Computed values

1. monoclinic Y3Na3Se5S (No. 8), at 1 GPa: PBE0@PBE theoretical E_gap 3.55 eV
2. orthorhombic titanium orthosilicate (No. 65): GW (G₀W₀@PBE) theoretical E_gap 2.82 eV
3. rhombohedral Al2CeCaO6 (No. 155), at 2 GPa: PBEsol+U theoretical E_gap 1.70 eV
4. rhombohedral ordered In0.5Ga0.5AlO3 (No. 146), at 5 GPa: rSCAN theoretical E_gap 4.14 eV
5. monoclinic zinc chloride (No. 12): r2SCAN0 theoretical E_gap 6.87 eV
6. Na4SnO4 (P-1): PBE0@PBE theoretical E_gap 4.39 eV
7. tetragonal VTiHf2O8 (No. 111), on the lattice of Hf2ZrTiO8: DFT-PBE theoretical E_gap 0.27 eV
8. rhombohedral perovskite AlBiO3: DFT-HSE06 theoretical E_gap 4.09 eV